First-principles data

gaseous Ru(tBu-dad) (name: (1,4-di-tert-butyl-1,4-diazabutadiene)ruthenium) was studied in PBE0-D3(BJ)//ωB97X-D3(BJ) (remark: the singlet is spin-contaminated, so the true gap may differ much; a ground state's spin is unsure), where its electronic energy of the singlet relative to the triplet equals 0.00 eV.

gaseous Ru(Me-amd)⁺ (triplet, cation of: (N,N'-dimethylacetamidinato)ruthenium) was studied in B2GP-PLYP-D3(BJ)//ωB97X-D3(BJ) (remark: the singlet is spin-contaminated, so the true gap is probably about twice this), where its electronic energy of the singlet relative to the triplet equals 0.34 eV.

gaseous MoCp⁺ (triplet, cation of: (cyclopentadienyl)molybdenum) was studied in r2SCAN-D4//ωB97X-D3(BJ) (remark: the singlet is spin-contaminated, so the true gap is probably about twice this), where its electronic energy of the singlet relative to the triplet equals 0.35 eV.

gaseous W(O)Me⁺ (triplet, cation of: methyloxotungsten) was studied in PBE0-D3(BJ)//ωB97X-D3(BJ) (remark: the singlet is spin-contaminated, so the true gap is probably about twice this), where its electronic energy of the singlet relative to the triplet equals 0.36 eV.

gaseous IrCl(OH)⁻ (triplet, anion of: chloro(hydroxo)iridium) was studied in r2SCAN-D4//ωB97X-D3(BJ) (remark: the singlet is spin-contaminated, so the true gap is probably about twice this), where its electronic energy of the singlet relative to the triplet equals 0.34 eV.

Within r2SCAN-D4//ωB97X-D3(BJ), gaseous Ir(acac)2⁺ (triplet, cation of: bis(acetylacetonato)iridium) (remark: the singlet is spin-contaminated, so the true gap is probably about twice this; an electronic state is unsure) is found to have an electronic energy of the singlet relative to the triplet of 0.09 eV.

Within r2SCAN-D4//ωB97X-D3(BJ), gaseous Rh(C2H4)⁺ (triplet, cation of: (ethylene)rhodium) (remark: the singlet is spin-contaminated, so the true gap is probably about twice this) is found to have an electronic energy of the singlet relative to the triplet of 0.37 eV.

Within PBE0-D3(BJ)//ωB97X-D3(BJ), gaseous PbCl⁻ (triplet, anion of: lead monochloride) (remark: the singlet is spin-contaminated, so the true gap is probably about twice this) is found to have an electronic energy of the singlet relative to the triplet of 0.24 eV.

Within B2GP-PLYP-D3(BJ)//ωB97X-D3(BJ), gaseous NHBr⁺ (triplet, cation of: bromohydridonitrogen) (remark: the singlet is spin-contaminated, so the true gap may differ much; a ground state's spin is unsure) is found to have an electronic energy of the singlet relative to the triplet of 0.07 eV.

gaseous MoFCl4⁻ (triplet, anion of: tetrachlorofluoromolybdenum) was studied in ωB97M-V//ωB97X-D3(BJ) (remark: the singlet is spin-contaminated, so the true gap is probably about twice this), where its electronic energy of the singlet relative to the triplet equals 0.33 eV.

Within ωB97M-V//ωB97X-D3(BJ), gaseous NiMe⁻ (triplet, anion of: methylnickel) (remark: the singlet is spin-contaminated, so the true gap is probably about twice this; a ground state's spin is unsure) is found to have an electronic energy of the singlet relative to the triplet of 0.13 eV.

Within ωB97M-V//ωB97X-D3(BJ), gaseous ScBr (name: scandium monobromide) (remark: the singlet is spin-contaminated, so the true gap may differ much; a ground state's spin is unsure) is found to have an electronic energy of the singlet relative to the triplet of -0.06 eV.

Within PBE0-D3(BJ)//ωB97X-D3(BJ), gaseous Rh(NMe2) (name: (dimethylamido)rhodium) (remark: the singlet is spin-contaminated, so the true gap is probably about twice this) is found to have an electronic energy of the singlet relative to the triplet of 0.17 eV.

Within PBE0-D3(BJ)//ωB97X-D3(BJ), gaseous TiF(NH3)⁻ (triplet, anion of: amminefluorotitanium) (remark: the singlet is spin-contaminated, so the true gap is probably about twice this) is found to have an electronic energy of the singlet relative to the triplet of 0.43 eV.

Within PBE0-D3(BJ)//ωB97X-D3(BJ), gaseous MoHCl2⁺ (triplet, cation of: dichlorohydridomolybdenum) (remark: the singlet is spin-contaminated, so the true gap is probably about twice this) is found to have an electronic energy of the singlet relative to the triplet of 0.31 eV.

gaseous NiCl(NH2) (name: amidochloronickel) was studied in ωB97M-V//ωB97X-D3(BJ) (remark: the singlet is spin-contaminated, so the true gap is probably about twice this), where its electronic energy of the singlet relative to the triplet equals 0.51 eV.

Within B2GP-PLYP-D3(BJ)//ωB97X-D3(BJ), gaseous In(NH3)⁻ (triplet, in loosely held pieces, anion of: ammineindium) (remark: the singlet is spin-contaminated, so the true gap is probably about twice this) is found to have an electronic energy of the singlet relative to the triplet of 0.14 eV.

Within PBE0-D3(BJ)//ωB97X-D3(BJ), gaseous Mo(C4H6) (name: (butadiene)molybdenum) (remark: the singlet is spin-contaminated, so the true gap is probably about twice this; a ground state's spin is unsure) is found to have an electronic energy of the singlet relative to the triplet of 0.32 eV.

gaseous NiCp⁺ (triplet, cation of: (cyclopentadienyl)nickel) was studied in ωB97M-V//ωB97X-D3(BJ) (remark: the singlet is spin-contaminated, so the true gap is probably about twice this), where its electronic energy of the singlet relative to the triplet equals 0.37 eV.

Within PBE0-D3(BJ)//ωB97X-D3(BJ), gaseous AuS⁺ (triplet, cation of: gold monosulfide) (remark: the singlet is spin-contaminated, so the true gap is probably about twice this) is found to have an electronic energy of the singlet relative to the triplet of 0.35 eV.

Within B2GP-PLYP-D3(BJ)//ωB97X-D3(BJ), gaseous NiHBr (name: bromohydridonickel) (remark: the singlet is spin-contaminated, so the true gap may differ much) is found to have an electronic energy of the singlet relative to the triplet of 0.69 eV.

gaseous CuI2⁺ (triplet, cation of: copper diiodide) was studied in ωB97M-V//ωB97X-D3(BJ) (remark: the singlet is spin-contaminated, so the true gap is probably about twice this; a ground state's spin is unsure), where its electronic energy of the singlet relative to the triplet equals 0.01 eV.

Within r2SCAN-D4//ωB97X-D3(BJ), gaseous V(SiH3)Cl3⁺ (triplet, rearranged, cation of: trichloro(silyl)vanadium) (remark: the singlet is spin-contaminated, so the true gap is probably about twice this) is found to have an electronic energy of the singlet relative to the triplet of 0.38 eV.

gaseous TiS (name: titanium monosulfide) was studied in B2GP-PLYP-D3(BJ)//ωB97X-D3(BJ) (remark: the singlet is spin-contaminated, so the true gap is probably about twice this), where its electronic energy of the singlet relative to the triplet equals 0.25 eV.